{"compound": "the reaction CNH* → NH* + C* on Mo(321)", "method": "r²SCAN+rVV10//rev-vdW-DF2", "remark": "not checked against measurements", "reaction energy with each species adsorbed separately [eV]": -0.87}
{"compound": "amorphous SiO2 film surface with an areal OH density of 4.1/nm²", "system": "reaction O-H* + Si(nBu)(OH)3 → O-Si(nBu)(OH)2* + H2O (Si(nBu)(OH)3 = butyltrihydroxysilane), supercell area of 1.45 nm²", "method": "HSE06-D3(BJ)//r²SCAN+rVV10", "remark": "not checked against measurements; one patch of a glass that a learned potential made; the slab has a lower form", "energy of the adsorbed products relative to the separated reactants [eV]": -1.57, "E(separated products) − E(separated reactants) [eV]": -0.97, "reaction energy between isolated reactants and isolated products, surface annealed [eV]": -1.14, "energy of desorption of the volatile product [eV]": 0.59}
{"compound": "N2H4* → NH2NH* + H* on Cp-precovered Ru(0001) (1.3 Cp/nm²)", "system": "A = 1.59 nm²", "method": "rev-vdW-DF2", "remark": "not checked against measurements", "reaction energy with each species adsorbed separately [eV]": -0.78}
{"compound": "NH2N(a) → NH2(a) + N(a) on the Ir(111) facet", "method": "RPBE//rev-vdW-DF2", "remark": "not checked against measurements", "reaction energy with each species adsorbed separately [eV]": -0.88}
{"compound": "elementary step WO2Cl2* + H* → WO2Cl* + HCl* on W(110)", "method": "r²SCAN+rVV10//rev-vdW-DF2", "remark": "this method puts whole depositions too far uphill; a pose with a barely broken bond is lower", "reaction energy with each species adsorbed separately [eV]": 1.86}
{"compound": "amorphous Si3N4 with 4.3 NH2 and 4.3 NH per nm²", "system": "reaction [C8H17O3P]H* + MoCl5 → [C8H17O3P]MoCl4* + HCl at a full inhibitor layer of octylphosphonic acid (bound by OctPO3H2 + NH2* → PC8H18O3* + NH3; 4.3 per nm²), less one molecule per cell,, 1.16 nm² cell", "method": "optB88-vdW//r²SCAN+rVV10", "remark": "not checked against measurements; a chelated product may be lower; its edge-sharing tetrahedra may be unusually reactive; one patch of a glass that a learned potential made; the reference layer relaxed to a lower form; the separated products may be too high; the slab has a lower form", "E(separated products) − E(separated reactants) [eV]": 0.54}
{"compound": "reaction Rh(acac)(cod)* + O* → Rh(CH3C(O)CHC(CH2)O)(cod)* + OH* on Rh(111)", "system": "acac: acetylacetonate, cod: 1,5-cyclooctadiene", "method": "RPBE//rev-vdW-DF2", "remark": "this method puts whole depositions too far uphill", "reaction energy with each species adsorbed separately [eV]": 0.12}
{"compound": "bare Cu(111)", "system": "reaction HfCp(OMe)3 → Hf(C5H5)(OMe)2* + OMe* (HfCp(OMe)3 = (cyclopentadienyl)trimethoxohafnium), 0.88 nm² cell", "method": "rev-vdW-DF2//r²SCAN+rVV10", "remark": "not checked against measurements", "annealed-surface reaction energy, separated reactants to adsorbed products [eV]": -0.50}
{"compound": "elementary step CH3OH* + * → CH2OH* + H* on tetragonal MoSi2(112) with Si termination", "method": "RPBE//rev-vdW-DF2", "remark": "not checked against measurements", "reaction energy with each species adsorbed separately [eV]": -0.42}
{"compound": "(2×1)-reconstructed Si(100) carrying one Br on every dimer atom", "system": "etch step (*Si)SiBr3 → *SiBr + SiBr2(g) (SiBr2 leaving; once the site has reacted with 2 HBr), cell area 1.18 nm²", "method": "rev-vdW-DF2//r²SCAN+rVV10", "remark": "r2SCAN+rVV10 missed its lab check on desorption; includes the strain of a crowded layer", "reaction energy with the separated products as the final state [eV]": 0.25, "E_des(product) [eV]": 0.40}
{"compound": "reaction Ni(iPr-amd)2* → Ni(iPr-amd)* + iPr-amd* on Al/Ni-terminated NiAl(110)", "system": "iPr-amd: N,N'-diisopropylacetamidinate", "method": "r²SCAN+rVV10//rev-vdW-DF2", "remark": "this method puts whole depositions too far uphill", "reaction energy with each species adsorbed separately [eV]": -1.31}
{"compound": "conversion of the adsorbates Al(N(CH3)2)3 and CuI into the adsorbates Al(N(CH3)2)3I and Cu on θ-CuAl2(001) terminated by aluminum", "method": "optB88-vdW//rev-vdW-DF2", "remark": "this method puts whole depositions too far uphill; the surface itself rearranges", "reaction energy with each species adsorbed separately [eV]": 0.05}
{"compound": "reaction CH3NH2* → CH3NH* + H* on Ru/Si-terminated CsCl-type RuSi(110)", "method": "rev-vdW-DF2", "remark": "not checked against measurements", "reaction energy with each species adsorbed separately [eV]": 0.45}